[transition-state theory on ωB97M-V//r2SCAN+rVV10] amorphous SiO2 with 4.1 OH per nm², reaction O-[C3H9Si]* + SiH2(NEt2)2 → O-SiH2(NEt2)* + [C3H9Si]NEt2 (SiH2(NEt2)2 = bis(diethylamino)silane) at a full inhibitor layer of (dimethylamino)trimethylsilane (bound by SiMe3(NMe2) + H* → SiC3H9* + C2H7N; 2.8 per nm²), less one molecule per cell,, 1.45 nm² cell, gas at 10 Pa (remark: not checked against measurements; from a constrained structure, not a true saddle; one patch of a glass that a learned potential made; the slab has a lower form; with estimated vibrations): log10 of the rate constant from the adsorbed state in s⁻¹ at 250 °C = -8.5